r2SCAN+rVV10 gives C₁₀H₁₀CuN₂O₆P₂ in P-1, no. 2 a nearest neighbours (H–O) of 1.01 Å, a nearest neighbours (H–C) of 1.08 Å, a nearest neighbours (N–C) of 1.34 Å, a nearest neighbours (P–O) of 1.49 Å and a nearest neighbours (Cu–O) of 1.95 Å.
r2SCAN+rVV10 gives Tm2HgSe4 in Fd-3m a nearest neighbours (Hg–Se) of 2.66 Å and a nearest neighbours (Tm–Se) of 2.80 Å.
r2SCAN+rVV10 predicts that RbNa3Ca4Br12 in Im-3 has a nearest neighbours (Ca–Br) of 2.86 Å, a nearest neighbours (Na–Br) of 2.89 Å and a nearest neighbours (Rb–Br) of 3.83 Å.
r2SCAN+rVV10 gives Rb2TlMg2Br7 in I4/mmm a nearest neighbours (Mg–Br) of 2.62 Å, a nearest neighbours (Rb–Br) of 3.38 Å and a nearest neighbours (Tl–Br) of 3.66 Å.
r²SCAN predicts that NiV₃Zr₂ in P6₃/mmc, no. 194 has a nearest neighbours (V–V) of 2.49 Å, a nearest neighbours (V–Ni) of 2.61 Å and a nearest neighbours (Zr–Ni) of 2.97 Å.
r²SCAN predicts that Ga₃EuLaO₇ in Cmm2, no. 35 has a nearest neighbours (Ga–O) of 1.80 Å, a nearest neighbours (La–O) of 2.43 Å and a nearest neighbours (Eu–O) of 2.51 Å.
r2SCAN+rVV10 predicts that SnCa₂Se₄ in Pnma, no. 62 has a nearest neighbours (Sn–Se) of 2.50 Å and a nearest neighbours (Ca–Se) of 2.90 Å.
r²SCAN gives YCo3H2 in R-3m a nearest neighbours (Co–H) of 1.67 Å, a nearest neighbours (Co–Co) of 2.33 Å, a nearest neighbours (Y–H) of 2.41 Å and a nearest neighbours (Y–Co) of 2.85 Å.
r²SCAN predicts that W₂BaP₂ in I4/mmm, no. 139 has a nearest neighbours (W–P) of 2.50 Å and a nearest neighbours (Ba–P) of 3.34 Å.
r²SCAN gives CsPdHg3 in Pm-3m a nearest neighbours (Pd–Hg) of 2.69 Å and a nearest neighbours (Cs–Hg) of 3.81 Å.
r²SCAN predicts that Ni5Au in Cmmm has a nearest neighbours (Ni–Ni) of 2.43 Å and a nearest neighbours (Ni–Au) of 2.55 Å.
r²SCAN predicts that Ir₂Ni₄Ca in I4/mmm, no. 139 has a nearest neighbours (Ni–Ni) of 2.38 Å, a nearest neighbours (Ir–Ir) of 2.53 Å and a nearest neighbours (Ca–Ni) of 2.68 Å.